[PBEsol] intermetallic Fe2CoPt3Ni2 [Pmmm], aluminum dopant on an iron site, 1-in-8 replacement: substitution energy E_sub = -1.72 eV
[r2SCAN-L] intermetallic TaPd2 [Immm], magnesium dopant on a palladium site, 1-in-18 replacement (remark: doubtful: it includes the strain energy of another functional's geometry): substitution energy E_sub = 0.77 eV
[PBEsol] Zr5Sb3Se [P63/mcm], N substituting for Se, 1 in 4: substitution energy E_sub = -0.95 eV
[HSE06] ordered SnS1.5Se0.5, antimony dopant on a selenium site in a sheet, 1-in-6 replacement (remark: doubtful: it includes the strain energy of another functional's geometry): substitution energy E_sub = 2.22 eV